DFT results

orthorhombic Mo₂Si₄TaTi in Pmm2, substitutional vanadium on the molybdenum site (next to 2 Mo, 6 Si and 4 Ta), 1 out of 8; HISS; N(E) within ~0.4 eV of EF: 0.327 states/eV per atom
HfZrCN in I-4m2, neutral Hf vacancy (next to 4 C and 2 N), 32-atom cell; HSEsol; N(E) within ~0.4 eV of EF: 0.181 states/eV per atom
rhombohedral Al₂BaPt in R3m, neutral aluminum monovacancy (V_Al) (site 1 of 2), 32-atom simulation cell; r2SCAN+SOC; N(E) within ~0.4 eV of EF: 0.616 states/eV per atom
CaMnRuSi2 in I-4m2, Ge substituting for Si, 1 in 10; WC; N(E) within ~0.4 eV of EF: 0.518 states/eV per atom; spin polarisation in the vicinity of the Fermi level: -9.24 %; net μ_spin per cell: 12.5 μB; max. atomic spin moment ms: 2.642 μB
tetragonal Sb₄Ta₅ in I4/m; r²SCAN; N(E) within ~0.4 eV of EF: 0.374 states/eV per atom
monoclinic Al₂CoCu₃Ti₂ in Pm, substitutional mercury on the aluminum site (Hg_Al) (5-fold site), 1 out of 8; rev-vdW-DF2; N(E) within ~0.4 eV of EF: 0.705 states/eV per atom
orthorhombic Hf₄Ir₃Mo in Fmmm; GGA-PBEsol; N(E) within ~0.4 eV of EF: 0.433 states/eV per atom
orthorhombic MoPt₂Si₃ in Pmc2₁, substitutional manganese on the platinum site (Mn_Pt) (5-fold site), 12.5% Mn substitution; HSE; N(E) within ~0.4 eV of EF: 0.177 states/eV per atom; spin polarisation in the vicinity of the Fermi level: -14.57 %; net μ_spin per cell: 3.471 μB; max. atomic spin moment ms: 3.671 μB
cubic Ag₇Cu in Fm3̄m; SCAN+rVV10; N(E) within ~0.4 eV of EF: 0.258 states/eV per atom
rhombohedral CGe₂Si in R3m, neutral silicon-on-carbon antisite (Si_C), 28-atom simulation cell; r2SCAN+rVV10; N(E) within ~0.4 eV of EF: 0.091 states/eV per atom
Cu3SbS4 in Pmn21, Ti substituting for Sb, 1 in 4; r2SCAN+SOC; N(E) within ~0.4 eV of EF: 0.359 states/eV per atom
TiMo3S6Se2 in Pmm2, neutral Mo-on-Ti antisite, 48-atom cell; r2SCAN+D3(BJ); N(E) within ~0.4 eV of EF: 0.248 states/eV per atom